Calculated properties

Formula & Space group & Theory & Single-crystal elastic constant C11 [GPa] & Single-crystal elastic constant C12 [GPa] & Single-crystal elastic constant C13 [GPa] & Single-crystal elastic constant C22 [GPa] & Single-crystal elastic constant C23 [GPa] & Single-crystal elastic constant C33 [GPa] \\
\hline
monoclinic MgNi11 & No. 12 & r²SCAN & 348 & 126 & 101 & 347 & 102 & 372 \\